{"formula": "CaMg₂Cu₄", "sg": "I4/mmm", "case": "neutral antisite calcium on the magnesium sublattice (Ca_Mg), 28-atom supercell", "xc": "AM05", "density of states within about 0.4 eV of the Fermi level [states/eV per atom]": 0.390}
{"formula": "ordered PbSnSe₀.₇₅Te₁.₂₅", "sg": "Cm", "case": "neutral antisite selenium on the tellurium sublattice (Se_Te) (site 1 of 4), 32-atom supercell, elemental reference states", "xc": "PET-OMat-S (machine-learned potential)", "defect formation energy [eV]": -0.28}
{"formula": "Ti₆CoS₂", "sg": "P31m", "case": "neutral antisite cobalt on the titanium sublattice (Co_Ti) (11-fold site), 27-atom supercell", "xc": "hybrid DFT (HSE06)", "density of states within about 0.4 eV of the Fermi level [states/eV per atom]": 0.508}
{"formula": "In₃Ga₂AlAs₆", "sg": "Pm", "case": "neutral gallium interstitial (Gaᵢ), 24-atom supercell", "xc": "DFT (PBEsol)", "calculated gap between filled and empty levels [eV]": 0.000}
{"formula": "ordered BaSr₀.₅Ca₀.₅Bi", "sg": "P-4m2", "xc": "DFT (PBEsol)", "density of states within about 0.4 eV of the Fermi level [states/eV per atom]": 1.166, "shear modulus (Hill average) [GPa]": 9.76, "Young's modulus (Hill average) [GPa]": 25.94, "energy of mixing from BaCaBi and BaSrBi in the P4/nmm structure [meV/atom]": 8.590, "Poisson's ratio (Hill average)": 0.329, "longitudinal speed of sound in a polycrystal [km/s]": 2.578}
{"formula": "LiSr₄Fe₃O₁₂", "sg": "Im-3m", "case": "neutral vacant oxygen site (Va_O) (next to 1 Fe), 40-atom supercell, elemental reference states", "xc": "DFT (PBEsol)", "defect formation energy [eV]": 0.13}
{"formula": "AlB2-type BaGa₂", "xc": "vdW-DF-C09", "density of states within about 0.4 eV of the Fermi level [states/eV per atom]": 0.573}
{"formula": "HfGa₂", "sg": "Cmmm", "case": "neutral vacant hafnium site (Va_Hf), in the hafnium-rich limit, using a cell of 36 atoms", "xc": "DFT (r2SCAN)", "defect formation energy [eV]": 2.28}
{"formula": "YVO4", "sg": "C2/c", "case": "Nb substituting for Y, 1 in 4", "xc": "DFT (PBEsol)", "remark": "doubtful: it relaxed to a cell whose proportions differ from the given one's by over 8%", "substitution energy [eV]": 4.36}
{"formula": "ordered Ba₀.₅Ca₀.₅PtGa", "sg": "C2/m", "xc": "DFT (r2SCAN)", "density of states within about 0.4 eV of the Fermi level [states/eV per atom]": 0.543}
{"formula": "Ti₂FeCoSb₂", "sg": "R3m", "case": "(11-20)-oriented surface, slab thickness = 6.2 Å", "xc": "DFT (r2SCAN)", "remark": "doubtful", "ionization energy [eV]": 4.17}
{"formula": "PbSn₂Te₃", "sg": "Immm", "case": "(1 0 0)-oriented surface, slab thickness = 4.5 Å", "xc": "PET-MAD-S 1.6 (machine-learned potential)", "surface energy [J/m2]": 0.20}
{"formula": "TiMo₆", "sg": "Fmmm", "case": "(0 1 0)-oriented surface, slab thickness = 11.1 Å", "xc": "DFT (PBEsol)", "density of states within about 0.2 eV of the Fermi level [states/eV per atom]": 0.866}
{"formula": "CrNbCN", "sg": "R3m", "case": "(11-20)-oriented surface, slab thickness = 6.1 Å", "xc": "DFT (PBEsol)", "mean distance to the nearest neighbour [Å]": 1.898, "distance between the film's outermost nuclei [Å]": 4.662, "shortest distance between two atoms [Å]": 1.780}
{"formula": "tetragonal U₃Si", "case": "(1 0 1)-oriented surface, slab thickness = 4.8 Å", "xc": "DFT (LDA)", "work function [eV]": 3.89}
{"formula": "ordered Sn₀.₆Ge₀.₃Si₀.₁", "sg": "Cm", "xc": "DFT (r2SCAN)", "density of states within about 0.4 eV of the Fermi level [states/eV per atom]": 0.102}
{"formula": "InBi₂Se₄", "sg": "R-3m", "case": "freestanding sheet, 2-layer slab", "xc": "DFT (LDA)", "work function [eV]": 4.98}
{"formula": "TiPdCuIn", "sg": "F-43m", "case": "(1 1 0)-oriented surface, slab thickness = 8.9 Å", "xc": "TASK", "work function [eV]": 4.05}
{"formula": "Nb₃CN₂", "sg": "P2₁", "case": "arsenic substitutional on nitrogen (As_N) (site 1 of 2), substitution level 1/8", "xc": "DFT (PBEsol)", "substitution energy [eV]": 4.83}
{"formula": "AgZn₃InS₅", "sg": "P1", "case": "selenium substitutional on sulfur (Se_S) (site 2 of 10), substitution level 1/20", "xc": "DFT (PBEsol)", "substitution energy [eV]": 0.33}
{"formula": "BaFeO3", "sg": "Pm-3m", "case": "Co substituting for Fe, 12.5% Co", "xc": "DFT (r2SCAN)", "remark": "doubtful", "spin polarisation near the Fermi level [%]": -21.95}
{"formula": "WTa₆", "sg": "C2/m", "xc": "TM", "density of states within about 0.4 eV of the Fermi level [states/eV per atom]": 1.160}
{"formula": "InSb₃S₂Te₄", "sg": "P1", "xc": "optB86b-vdW", "remark": "doubtful: it includes the strain energy of another functional's geometry", "energy of formation [eV/atom]": -0.20}
{"formula": "Co₄Ni₃", "sg": "Immm", "xc": "PET-OMat-S (machine-learned potential)", "remark": "without LO-TO splitting", "top optical phonon [cm-1]": 266}
{"formula": "Sr₂Pd₂Ga", "sg": "C2/c", "xc": "DFT (PBEsol)", "energy of formation [eV/atom]": -0.67}
{"formula": "Ca₂MgCu₂", "sg": "P-3m1", "case": "neutral hydrogen interstitial (Hᵢ), 30-atom supercell", "xc": "DFT (LDA)", "density of states within about 0.4 eV of the Fermi level [states/eV per atom]": 0.653}
{"formula": "SrCuO₂", "sg": "Cmcm", "case": "hydrogen substitutional on oxygen (H_O) (3-fold site), substitution level 1/16", "xc": "PBEsol+DMFT", "largest lasting moment of a d shell in the paramagnet [μB]": 0.583, "largest instantaneous moment of a d shell [μB]": 0.920}
{"formula": "Cu2MoBr6", "sg": "R-3", "case": "sheet, 1 layer", "xc": "PBEsol+SOC", "density of states within about 0.2 eV of the Fermi level [states/eV per atom]": 0.569, "largest spin moment on one atom [μB]": 1.832, "largest orbital moment on one atom, in size [μB]": 0.076}
{"formula": "CaPdAuGa₂", "case": "slab cut parallel to the (100) plane, slab thickness of about 8 Å, indexed in the ordered cell, Au atoms nearest the surface replaced with Cd", "xc": "vdW-DF3-opt1", "work function [eV]": 4.11}
{"formula": "DyAl₃", "case": "slab cut parallel to the (111) plane, around 7 angstroms thick, outermost dysprosium swapped out for lanthanum", "xc": "hybrid DFT (HSE06)", "remark": "doubtful", "spin polarisation near the Fermi level [%]": -0.36}
{"formula": "ordered Mg₀.₂₅Zn₀.₇₅S₀.₂₅Se₀.₇₅", "sg": "Cm", "case": "gold substitutional on magnesium (Au_Mg), substitution level 1/4", "xc": "rev-vdW-DF2", "calculated widest gap near the Fermi level [eV]": 1.114, "calculated gap between filled and empty levels [eV]": 0.000}
{"formula": "IrCo", "sg": "R-3m", "xc": "PBEsol+DMFT", "largest lasting moment of a d shell in the paramagnet [μB]": 0.792, "largest instantaneous moment of a d shell [μB]": 1.642, "mass enhancement of the quasiparticles": 1.962}